Calculated properties

Cd3ZnS4 (P-4m2); an optimally tuned hybrid with spin-orbit coupling; calculated electronic band gap: 2.81 eV
monoclinic AgHgBr₃ (#9); HSE06; calculated electronic band gap: 2.51 eV
monoclinic NaPS₃ (#11); r²SCAN; mass density: 2.07 g cm⁻³; formation energy ΔE_cp relative to the most competing phases: -11 meV atom⁻¹; E_coh: 3.36 eV per atom
cubic CrCo₄Al₃ (#229); PBE; calculated electronic band gap: 0.00 eV